| Compound | Case | Theory | Remark | Result |
|---|---|---|---|---|
| reaction MoH2Cp2* → MoH2(cyclo[CCHCHCHCH])(Cp)* + H* on Mo(110) precovered with 11.4 H per nm² | surface cell area 1.75 nm² | rev-vdW-DF2 | this method missed its lab check on clean surfaces' barriers; an adsorbed state may be short-lived; the barrier may be far too high, as the path may not begin at the reactant's lowest pose | activation barrier from the adsorbed reactant 1.00 eV |
| *CH3CH2OH → *CH3CH2O + *H over Ru(0001) | - | r2SCAN+rVV10//rev-vdW-DF2 | the same calculation in rev-vdW-DF2 missed its lab check | activation barrier from the adsorbed reactant 0.77 eV; energy of the transition state relative to the gas-phase reactant -0.25 eV |
| reaction Ir(EtCp)(cod)* → Ir(cod)* + (EtCp)* on Ir(111) precovered with 5.0 O per nm² | 1.61 nm² cell, cod: 1,5-cyclooctadiene | RPBE//rev-vdW-DF2 | the saddle is mainly another motion than the bond's breaking | activation barrier from the adsorbed reactant 1.68 eV |
| reaction cyclo[CH2CH2CH2CH2CH]* → cyclo[CH2CH2CH2CHCH]* + H* on Si-terminated ZrSi2(021) (axes c < a < b) | - | rev-vdW-DF2 | this method missed its lab check | activation barrier from the adsorbed reactant 1.42 eV |
| *CH3O → *CH3 + *O over Rh(111) | - | RPBE//rev-vdW-DF2 | - | activation barrier from the adsorbed reactant 1.39 eV |